compound, symmetry, case, theory, principal ¹⁷O hyperfine value (smallest in size) [MHz], principal ¹⁷O hyperfine value (middle in size) [MHz], principal ¹⁷O hyperfine value (largest in size) [MHz], core-polarization part of the isotropic ¹⁷O hyperfine coupling [MHz]
HfSiO4, I41/amd, "Fe on Hf's site, charge +1, spin 7/2, about C1 symmetry, nucleus: O with 1 Si at 1.69 Å and 1 Fe at 2.12 Å, 2.12 Å from the atom with the most spin", HSE06 hybrid DFT, -5.55, -5.97, -45.3, 13.6